monoclinic AgAl5 (No. 12) / GGA-PBEsol / electronic density of states near the Fermi level (within about 0.2 eV): 0.348 states/eV per atom
orthorhombic SnSi2CGe2 (No. 44) / GGA-PBEsol / electronic density of states near the Fermi level (within about 0.2 eV): 0.242 states/eV per atom
CuInAl, (110) slab, ca. 9 Å thick / PW91 (remark: doubtful) / electronic density of states near the Fermi level (within about 0.2 eV): 0.503 states/eV per atom
Co2Cu (C2/m), (001) surface, 11.3 Å film / GGA-PBEsol / electronic density of states near the Fermi level (within about 0.2 eV): 0.982 states/eV per atom / DOS spin polarization near EF: -66.15 % / largest atomic spin magnetic moment: 1.824 μB
Li2AgCd (F-43m), (100) surface, 11.4 Å film / rev-vdW-DF2 (remark: doubtful) / electronic density of states near the Fermi level (within about 0.2 eV): 0.387 states/eV per atom
(110)-oriented orthorhombic CuZnO2 surface (No. 51), film 5.9 angstroms in thickness / GGA-PBEsol / electronic density of states near the Fermi level (within about 0.2 eV): 0.681 states/eV per atom
orthorhombic BaSi (No. 63) / optB88-vdW / electronic density of states near the Fermi level (within about 0.2 eV): 0.315 states/eV per atom
(11-20)-oriented rhombohedral Hf4C3N surface (No. 166), film 6.6 angstroms in thickness / r²SCAN / electronic density of states near the Fermi level (within about 0.2 eV): 0.309 states/eV per atom